{"formula": "InGaZnO4 in a low-density amorphous state at 5.24 g/cm³", "case": "O atom (bonded to 3 In and 1 Zn; 3.44 Å from the defect) at an O vacancy (charge +2; the missing O was bonded to 1 In, 1 Ga and 1 Zn; nearest metals In at 2.2 Å, Zn at 2.2 Å, Ga at 2.8 Å, Zn at 3.1 Å and In at 3.5 Å)", "xc": "r2SCAN", "remark": "not checked against measurements; a learned potential made the glass; includes a lasting rearrangement of the glass; without the cell's charged background, about 0.2 eV higher per unit of positive charge; with the core hole its sign may differ", "O 1s binding energy shift without final-state effects, relative to the O average in the defect-free film [eV]": 0.19, "initial-state O 1s core-level shift (CLS) from the same atom's binding energy in the pristine structure [eV]": 0.20}